gaseous Zr(OH) by PBE0-D3(BJ) → energy of the quartet relative to the doublet 3.0 kJ/mol